Formula	System	Functional	Remark	Result
methylated a-SiO2 (SiOCH model) with 2.8 Si-CH3 and 1.4 OH per nm²	reaction EtOH → OEt* + H* (by O-H scission, opening one of the surface's Si-O bonds; EtOH = ethanol), surface cell area 1.45 nm², p = 10 Pa	transition-state theory on rev-vdW-DF2//r²SCAN+rVV10	this method missed its lab check on sticking probabilities; one patch of a glass that a learned potential made; the product can fall back, so it assumes a further step that takes 1 s; the slab may have a lower form	log10 of the net rate per site in s⁻¹ at 150 °C, ignoring competing reactions -6.5; log10 of the net rate per site in s⁻¹ at 250 °C, ignoring competing reactions -7.8; log10 of the net rate per site in s⁻¹ at 350 °C, ignoring competing reactions -8.6; log10 of the net rate per site in s⁻¹ at 450 °C, ignoring competing reactions -9.2
amorphous Al2O3 with 7.2 OH/nm²	reaction O-H* + AlMe3 → O-AlMe2* + CH4 (AlMe3 = trimethylaluminium) at a full inhibitor layer of acetic acid (bound by AcOH + OH* → C2H3O2* + H2O; 5.4 per nm²), less one molecule per cell,, surface cell area 1.11 nm², p = 10 Pa	transition-state theory on r²SCAN+rVV10	not checked against measurements; an unconfirmed saddle; one patch of a glass that a learned potential made; the reference layer relaxed to a lower form; the slab has a lower form; with estimated vibrations	log10 of the net rate per site in s⁻¹ at 150 °C, ignoring competing reactions -0.6; log10 of the net rate per site in s⁻¹ at 250 °C, ignoring competing reactions 1.2; log10 of the net rate per site in s⁻¹ at 350 °C, ignoring competing reactions 0.8
bare Ru(0001)	reaction [C5H9O2]* + Ru(EtCp)2 → EtCp* + [C5H9O2]Ru(EtCp)* (Ru(EtCp)2 = bis(ethylcyclopentadienyl)ruthenium) at a full inhibitor layer of pivalic acid (bound by tBuCOOH → C5H9O2* + ½ H2; 3.8 per nm²), 1.57 nm² cell, gas at 10 Pa	transition-state theory on optB88-vdW//r²SCAN+rVV10	not checked against measurements; from a constrained structure, not a true saddle; the final products' energy is unknown; with estimated vibrations	log10 of the net rate per site in s⁻¹ at 150 °C, ignoring competing reactions -57.4; log10 of the net rate per site in s⁻¹ at 250 °C, ignoring competing reactions -46.7; log10 of the net rate per site in s⁻¹ at 350 °C, ignoring competing reactions -39.4
amorphous Si3N4 with 4.3 NH2 and 4.3 NH per 100 Å² of surface	reaction [C5H7O2]* + Mo(PhEt)2 → [C5H7O2]Mo(PhEt)* + PhEt (Mo(PhEt)2 = bis(ethylbenzene)molybdenum) at a full inhibitor layer of acetylacetone (enol) (bound by Hacac + NH2* → C5H7O2* + NH3; 3.4 per nm²), surface cell area 1.16 nm², p = 10 Pa	transition-state theory on HSE06-D3(BJ)//r²SCAN+rVV10	not checked against measurements; from a constrained structure, not a true saddle; its edge-sharing tetrahedra may be unusually reactive; one patch of a glass that a learned potential made; the products lie above the transition state; the slab has a lower form; with estimated vibrations	log10 of the net rate per site in s⁻¹ at 150 °C, ignoring competing reactions -19.3; log10 of the net rate per site in s⁻¹ at 250 °C, ignoring competing reactions -16.2; log10 of the net rate per site in s⁻¹ at 350 °C, ignoring competing reactions -14.0
bare W(110)	reaction IMe → C5H7N2* + H* (by C-H scission; IMe = 1,3-dimethylimidazol-2-ylidene), 1.13 nm² cell, gas at 10 Pa	transition-state theory on rev-vdW-DF2//r²SCAN+rVV10	this method missed its lab check on sticking probabilities; assumes that the H is carried off	log10 of the net rate per site in s⁻¹ at 150 °C, ignoring competing reactions 2.4; log10 of the net rate per site in s⁻¹ at 250 °C, ignoring competing reactions 4.1; log10 of the net rate per site in s⁻¹ at 350 °C, ignoring competing reactions 4.3; log10 of the net rate per site in s⁻¹ at 450 °C, ignoring competing reactions 4.3